Calculated properties

C2H9ClFeN3O3S (space group No. 2)
functional: r2SCAN+rVV10
average atomic basin volume of chlorine from Bader analysis: 33.2 Å^3